With MACE-MPA-0 (machine-learned potential), we obtain for Ca2PdO4 in Cmmm a shear modulus (Hill average) of 48.55 GPa, a Young's modulus (Hill average) of 124.3 GPa, a Poisson's ratio (Hill average) of 0.280, a longitudinal speed of sound in a polycrystal of 6.202 km/s, a transverse speed of sound in a polycrystal of 3.427 km/s and an elastic Debye temperature of 467.5 K.